Computed values

PdPt3SiGe3 in Pm
functional: GGA-PBEsol
formation energy per atom: -0.56 eV/atom

WO3 in P4/nmm
functional: GGA-PBEsol
computed smallest valence-to-conduction band gap at the same k-point: 0.522 eV
experiment: WO3 (P21/c): smallest direct gap = 3.5 eV (direct optical gap, photoelectrochemical)

intermetallic Ni2Cu2In3Sn in Pmm2
functional: PET-OMat-S (machine-learned potential)
K0: 83 GPa

intermetallic TiNbMo2 in Fm-3m
functional: r2SCAN meta-GGA
volume: 16.2 Å³/atom

ordered SnS1.5Se0.5 in P3m1
functional: rVV10
formation energy per atom: -0.44 eV/atom

ordered In0.5Ga0.5N in Cm, +1.5% axial strain along [010] at fixed cross-section
functional: PET-OMat-S (machine-learned potential)
strain energy per atom: 2.319 meV atom⁻¹
σ (uniaxial, tension positive): 3.525 GPa

CoCuAl in Pmmm
functional: GGA-PBE
net magnetization: 0.45 μB per atom

molybdenum tin arsenide Mo6SnAs in Pm-3
functional: AM05
remark: doubtful: it includes the strain energy of another functional's geometry
formation energy per atom: 0.03 eV/atom

B2 CoFe in Pm-3m
functional: EAM (force field)
energy difference ΔE with respect to the R-3m phase: -37.67 meV atom⁻¹

vanadium iron chloride VFeCl6, 2D sheet, keeping the VFeBr6 lattice
functional: GGA-PBEsol
DOS within ~0.2 eV of EF: 0.840 states/eV per atom
spin polarization near the Fermi level: -100 %
max. atomic spin moment ms: 3.667 μ_B

ordered Ge0.375Si0.625 in Cmm2, under uniaxial strain of +1.6% in the [010] direction
functional: GFN1-xTB (tight binding)
lowest optical-branch frequency at the BZ center (negative for an imaginary mode): 74.79 cm⁻¹

AlSbP2I2 in P2/m
functional: GGA-PBEsol
volume: 26.0 Å³/atom

titanium tungsten oxide TiWO5 in I4mm
functional: PET-OMAD-S (machine-learned potential)
volume: 17.4 Å³/atom

MoSSe in P-6m2, -2.4% uniaxial strain along [1-100]
functional: PBE+D3(BJ)
mean ε_trans: 0.455 %

intermetallic HfV in P-6m2, keeping the TiV lattice
functional: rVV10
computed E_gap: 0.00 eV

CsRbFCl in P4mm, under uniaxial strain of +1% in the [110] direction
functional: GGA-PBE
strain energy per atom: 0.226 meV atom⁻¹
σ (uniaxial, tension positive): 0.259 GPa